First-principles data

TiSi2-type titanium digermanide, with a the shortest axis and c the longest by PBEsol (remark: not checked against measurements) -> product of bulk resistivity and electron mean free path for current along a, with constant mean free path 12.5 ×10⁻¹⁶ Ω m², resistivity–mean free path product for transport along b, constant-λ approximation 14.3 ×10⁻¹⁶ Ω m², (ρ₀λ)_c, constant mean free path 15.2 ×10⁻¹⁶ Ω m², direction-averaged ρ₀λ product (constant mean free path approximation) 13.9 ×10⁻¹⁶ Ω m²
a-SiO2 slab with 4.1 surface OH per nm², reaction O-H* + HfCl4 → O-HfCl3* + HCl at a full inhibitor layer of (dimethylamino)trimethylsilane (bound by SiMe3(NMe2) + H* → SiC3H9* + C2H7N; 2.8 per nm²), 1.45 nm² cell by HSE06-D3(BJ)//r2SCAN+rVV10 (remark: not checked against measurements; one patch of a glass that a learned potential made; the slab has a lower form) -> energy of the transition state with respect to the separated reactants 0.76 eV, reaction barrier from the adsorbed state 1.43 eV, inhibitor-induced shift in transition-state energy (inhibited minus uninhibited surface, each at its best site) 1.49 eV, energy change of reaction from isolated reactants to adsorbed products 0.03 eV, reaction energy between isolated reactants and isolated products 0.31 eV
Cu substituting for Al at the metastable form of the coincidence interface of RuAl(110) with O-terminated α-quartz SiO2(0001), substituting on the most open Al site, one solute atom per 1.26 nm², matched at 10:6 surface cells, rotated by 0°, SiO2 strained by 1.1% and -1% by r2SCAN (remark: not checked against measurements; an idealized interface, with no sites tried inside the SiO2; the partner has distorted; the clean interface may be only metastable; may not be fully relaxed; the host has moments that may be an artifact; the interface was relaxed in a higher electronic state) -> solute binding energy relative to a substitutional site in bulk RuAl, negative if bound -0.04 eV
beta-silicon nitride, nearest-neighbor O_N–C_Si pair, charge +1, Cs symmetry, local vibrational mode: the highest of 3, mainly a stretch of N-C by r2SCAN -> mode kinetic energy fraction on the defect C 0.62, normalized kinetic energy distribution (KED) weight in the mode for a neighboring N atom 1.38 Å away from the defect's C 0.23, proportion of the vibrational mode's kinetic energy carried by an N neighbour 1.41 Å away from the C of the defect (greater share of 2 such neighbours) 0.03, mode kinetic energy fraction on N at 1.41 Å from the defect C atom (lower value of 2 such neighbors) 0.03, polar angle θ of the displacement relative to c (defect C) 89 deg